Calculated properties

H-type lanthanum disilicate, neutral vacant La site (site 2 of 4), 44-atom supercell, elemental reference states | PET-OMat-S (machine-learned potential) | defect formation energy 13.5 eV
HfNbCSn (P-3m1, no. 164), neutral vacant Hf site, 32-atom supercell, elemental reference states | TPSS (remark: doubtful: it includes the strain energy of another functional's geometry) | defect formation energy 4.2 eV
Ga5Al2As6Sb (R3m, no. 160), neutral Sb self-interstitial, 42-atom supercell, elemental reference states | r2SCAN | defect formation energy 4.0 eV
HfTiW14 (Cmmm, no. 65), neutral Hf antisite on the W site (site 1 of 6), 32-atom supercell, elemental reference states | r2SCAN | defect formation energy 0.6 eV
Ag2CdGeTe4 (I-4, no. 82), neutral vacant Ag site (site 1 of 2), 32-atom supercell, elemental reference states | SCAN+rVV10 (remark: doubtful: it includes the strain energy of another functional's geometry) | defect formation energy 0.7 eV
Nb2Ru2Au (P4/mbm, no. 127), neutral Ru antisite on the Nb site, 30-atom supercell, elemental reference states | PBEsol | defect formation energy 1.4 eV
AgCuSnTe3 (P2_1/m, no. 11), neutral vacant Cu site, 24-atom supercell, elemental reference states | LDA (remark: doubtful: it includes the strain energy of another functional's geometry) | defect formation energy 0.6 eV
Ag3In4Sn (P3m1, no. 156), neutral Sn antisite on the Ag site (site 1 of 3), 32-atom supercell, elemental reference states | r2SCAN+SOC (remark: doubtful: it includes the strain energy of another functional's geometry) | defect formation energy 0.2 eV
Ga3PAs2 (Pm), neutral As vacancy (site 4 of 4), 24-atom cell, from the pure elements | BEEF-vdW | defect formation energy 2.7 eV
ScIn2GaO6 (Cm), neutral Ga-on-In antisite (site 1 of 2), 30-atom cell, from the pure elements | r2SCAN | defect formation energy -0.7 eV
GeSi6C (Amm2, no. 38), neutral vacant Si site (next to 1 C), 64-atom supercell, elemental reference states | mBEEF (remark: doubtful: it includes the strain energy of another functional's geometry) | defect formation energy 2.6 eV
Mo7Ni (Im-3m, no. 229), neutral vacant Mo site (next to 8 Mo), 32-site supercell, μ_Mo at the Mo-rich limit | optB86b-vdW (remark: doubtful: it includes the strain energy of another functional's geometry) | defect formation energy 2.9 eV
ScVFe4 (F-43m, no. 216), neutral interstitial C atom, 24-atom supercell, elemental reference states | r2SCAN (remark: doubtful) | defect formation energy 0.7 eV
Ta2NbSb (P4_2/mmc, no. 131), neutral Ta antisite on the Nb site, 32-atom supercell, elemental reference states | rev-vdW-DF2 (remark: doubtful: it includes the strain energy of another functional's geometry) | defect formation energy 0.3 eV
Rh3Bi2S2 (I2_13, no. 199), neutral Bi self-interstitial, 28-atom supercell, elemental reference states | PBEsol | defect formation energy 3.0 eV
Mg2Ir2Ga (P4/mbm), neutral Ga-on-Mg antisite, 40-atom cell, from the pure elements | PET-OMAD-S (machine-learned potential) | defect formation energy 0.3 eV
RbLiCdS2 (I-4m2, no. 119), neutral Li antisite on the Cd site, 25-atom supercell, elemental reference states | r2SCAN | defect formation energy 0.4 eV
MgCdZnSe3 (Cm, no. 8), neutral vacant Se site (next to 2 Cd, 1 Mg and 1 Zn), 36-atom supercell, elemental reference states | SCAN (remark: doubtful: it includes the strain energy of another functional's geometry) | defect formation energy 3.1 eV
BaTlO6I (P312), neutral Tl interstitial, 27-atom cell, from the pure elements | PBEsol | defect formation energy 1.5 eV
CoNi3Cu2Al6 (Amm2, no. 38), neutral vacant Cu site (14-fold site), 24-atom supercell, elemental reference states | r2SCAN | defect formation energy 0.5 eV
Mg5ZnO6 (P4/mmm, no. 123), neutral Zn antisite on the Mg site (site 3 of 3), 48-atom supercell, elemental reference states | r2SCAN | defect formation energy 2.9 eV
Ba2Ag3ZnAl4 (P-4m2, no. 115), neutral vacant Zn site, 40-atom supercell, elemental reference states | HSE06 (remark: doubtful: it includes the strain energy of another functional's geometry) | defect formation energy 1.1 eV
W2Mo2Ir3Pt (Pmm2, no. 25), neutral Pt antisite on the Mo site, 32-atom supercell, elemental reference states | PET-OMAD-S (machine-learned potential) | defect formation energy 0.4 eV
SrAuBiSe3 (P2_1/m, no. 11), neutral vacant Se site (next to 2 Bi, 2 Se and 3 Sr), 24-atom supercell, elemental reference states | r2SCAN+SOC (remark: doubtful: it includes the strain energy of another functional's geometry) | defect formation energy 1.7 eV